Within B3PW91, ordered Sn0.5Si0.5C2N4 (No. 215) (remark: doubtful: it includes the strain energy of another functional's geometry) is found to have an E_mix (ref. SiC2N4 and SnC2N4, both Pn-3m) of -0.877 meV per atom.